Computed values

Task: estimate the r²SCAN+rVV10 result for B3 AlSb (110) covered by orthorhombic CsO (010).
Answer: work of separation per unit area 0.613 J m⁻², shortest nearest-neighbour distance across the interface 1.77 Å and interface dipole Δ -1.77 eV

Q: What does r²SCAN+rVV10 give for hexagonal MoTe2 (0001) covered by orthorhombic SrCaSi (001)?
A: The work of separation per unit area is 0.629 J m⁻², the shortest nearest-neighbour distance across the interface is 3.25 Å and the interface dipole Δ is -1.73 eV.

Q: What does r²SCAN+rVV10 give for cubic CdS (110) covered by cubic BaZrO3 (110)?
A: The work of separation per unit area is 1.16 J m⁻², the shortest nearest-neighbour distance across the interface is 2.39 Å and the interface dipole Δ is -0.830 eV.

Task: estimate the r²SCAN+rVV10 result for β-ZrMo2O8 (001) covered by hexagonal Ti (10-11), lattice match 2 (remark: this method failed a lab check: work of separation).
Answer: work of separation per unit area 4.76 J m⁻²